Calculated properties

When NbW2CrAsP in Pm (2 + 2 superlattice) is calculated with r²SCAN (remark: doubtful: it includes the strain energy of another functional's geometry), the formation energy is -0.12 eV per atom.
We ran PBE+D3 on a 2D form of BiSbSeTe2 (remark: doubtful: it includes the strain energy of another functional's geometry) and found that its formation energy is -0.17 eV per atom.
When RuCo4 in C2/m is calculated with MACE-MPA-0 (machine-learned potential), the formation energy is 0.12 eV per atom.
We ran r²SCAN on BiAgLi2 in F-43m and found that its formation energy is -0.39 eV per atom.
We ran r²SCAN on γ-Ni3Mo and found that its formation energy is -0.06 eV per atom.
When PdCuInBi in P3m1 is calculated with PBEsol, the formation energy is -0.17 eV per atom.
We ran PBE on SnVS4 in P-3m1 (remark: doubtful: it includes the strain energy of another functional's geometry) and found that its formation energy is -0.52 eV per atom.
We ran SevenNet-0 (machine-learned potential) on CrN in P63/mmc and found that its formation energy is -0.56 eV per atom. Experiment gives CrN (Fm-3m) a formation enthalpy of -123.1 kJ/mol (298 K).
We ran PBE on HfZnO3 in R-3c and found that its formation energy is -2.68 eV per atom.
We ran PBE+D3(BJ) on a 2D form of Pt2STe and found that its formation energy is -0.10 eV per atom.
We ran LDA on VTiO4 in Cmmm ((1,1) superlattice) (remark: doubtful: it includes the strain energy of another functional's geometry) and found that its formation energy is -3.05 eV per atom.
We ran r²SCAN on Mo4WTa in Cmme ((2,2) superlattice) and found that its formation energy is -0.05 eV per atom.